| Formula | Symmetry | System | Theory | Remark | Work function φ [eV] |
|---|---|---|---|---|---|
| Ru4Ir4Co | I4/mmm | (100) surface, 8.0 Å film | PBEsol | - | 4.73 |
| Nb₂Ti₄CN₅ | C2/m | (100) facet, film 4.5 angstroms in thickness | r2SCAN+D3(BJ) | - | 3.05 |
| Bi₂Rh | P2₁/c | (001) facet, film 6.2 angstroms in thickness | HSE06 | - | 3.86 |
| AgIrMoW | Pmm2 | (010) facet, film 20.2 angstroms in thickness | r2SCAN+SOC | - | 4.94 |
| Y₄AsTe₃ | I4/mmm | (100) facet, film 15.0 angstroms in thickness | PBEsol | - | 3.10 |
| NbZrHfS₆ | P312 | two-dimensional crystal, layer count 2 | optB86b-vdW | - | 5.56 |
| GaIn₂Mg₃ | - | film with its surfaces parallel to the (010) planes, ~14 Å slab cut parallel to the {110} planes of the tetragonal parent structure | PBEsol | - | 3.88 |
| Co2NiCu | I-4m2 | (100) surface, 3.5 Å film | PBEsol | - | 4.91 |
| TiZr₄N₅ | I4/m | (110) facet, film 15.1 angstroms in thickness | HSE06 | - | 2.10 |
| CoIr₃Ru | - | film with its surfaces parallel to the (001) planes, about 10 Å thick, orientation given in the ordered crystal's axes, with nickel in place of the outermost iridium | HSE06 | doubtful | 4.46 |
| RhMnTiHf | P4mm | (110) facet, film 4.4 angstroms in thickness | r2SCAN | doubtful | 4.09 |
| NiAs-type TiSe | - | (11-20) facet, film 8.4 angstroms in thickness | v2-sregTM | - | 3.90 |
| Pt2SnBi | P-6m2 | (11-20) surface, 8.5 Å film | r2SCAN+SOC | - | 4.53 |
| CuRu₂Ti₃ | P4/mmm | (101) facet, film 8.7 angstroms in thickness | r2SCAN+SOC | - | 3.57 |
| güggenite (Cu₂MgO₃) | - | (010) facet, film 9.3 angstroms in thickness | r2SCAN | - | 5.44 |
| Mo₃V | - | film with its surfaces parallel to the (010) planes, approximately 9 Å thick, {110} in cubic notation, with tantalum replacing the outermost vanadium | PBEsol | - | 4.77 |
| NbScSi | P4/nmm | (100) facet, film 7.7 angstroms in thickness | PBEsol | - | 3.71 |
| Ga₃MnY₂ | P6₃/mmc | (10-10) facet, film 14.3 angstroms in thickness | r2SCAN | - | 3.02 |
| Ti3In | - | (001) film, about 10 Å thick ({10-10} on the underlying hexagonal axes), with Al for the outermost In | LDA | - | 4.03 |
| ScYSe₂ | P-3m1 | (10-10) facet, film 9.9 angstroms in thickness | MS-PBEl | - | 3.20 |
| LaCuZnGa2 | I-4m2 | (100) surface, 4.3 Å film | r2SCAN | - | 3.94 |
| CuAg₃ | P4/nmm | (100) facet, film 7.1 angstroms in thickness | r2SCAN+SOC | - | 4.13 |
| Zn₂Ag₂Ca | I4/mmm | (100) facet, film 4.1 angstroms in thickness | r2SCAN | - | 3.68 |
| CuNiMo | P-6m2 | (11-20) facet, film 4.1 angstroms in thickness | PBEsol | - | 5.08 |
| NiPt₂Y₃ | P2₁/m | (010) facet, film 8.7 angstroms in thickness | r2SCAN+rVV10 | - | 3.58 |
| SnAg₄Se₅ | - | film with its surfaces parallel to the (001) planes, film thickness ~8 Å | PBEsol | - | 4.85 |
| NbCrP | P-62m | (10-10) surface, 5.5 Å film | HSE06 | doubtful | 3.98 |
| InCuPd₂Sc₄ | R-3m | (10-10) facet, film 4.1 angstroms in thickness | PBEsol | - | 3.35 |
| AuCaAs | - | film with its surfaces parallel to the (11-20) planes, about 11 Å thick, orientation given in the ordered crystal's axes, with phosphorus in place of the outermost arsenic | PBEsol | - | 3.86 |
| PdMn₂Sc₃Ge₃ | Amm2 | (010) facet, film 5.6 angstroms in thickness | PBEsol+SOC | not the ground state | 3.45 |
| Pt₃RhNb₄ | P4/mmm | (110) facet, film 9.9 angstroms in thickness | PBEsol | - | 4.45 |
| Al₅Ni₄Ta | P4/mmm | (110) facet, film 8.0 angstroms in thickness | PBEsol | - | 4.64 |